DFT results

With hybrid DFT (HSE06), we obtain for Mg on Al's site next to a vacancy of Al in θ-Al2O3 in C2/m (charge -1, spin 3/2, on the Al site with 4 O at a mean 1.77 Å and the Al site with 6 O at a mean 1.93 Å, about Cs symmetry, nucleus: Al with 6 O at 1.85 to 1.95 Å, part of the defect, 3.6 Å from the atom with the most spin) (remark: the ground state is unsure) an e²qQ/h of ²⁷Al of 3.36 MHz, an EFG asymmetry parameter η of 0.66, a net unpaired spin inside the atomic Voronoi polyhedron of -0.002 electrons, a PAW-sphere s spin population of the atom of -0.001 electrons and a site-projected net spin of p character (PAW sphere) of -0.002 electrons.

With DD-PBE0 on HSE06 geometries, we obtain for aluminum-site osmium in AlN (charge -2, spin 3/2, about C3v symmetry, nucleus: Al with 4 N at 1.82 to 1.93 Å, 2.84 Å from the atom with the most spin, mean of 3 alike) an e²qQ/h of ²⁷Al of -6.28 MHz and a net unpaired spin inside the atomic Voronoi polyhedron of 0.030 electrons.